HfMoSe4 in Cm was studied in HSE06+D3(BJ), where its volume equals 20.7 Å³/atom.

Within PBEsol, CaPb2Hf3O9 in Cmmm (4.5 GPa) is found to have a conduction-band effective mass of 0.55 m_0.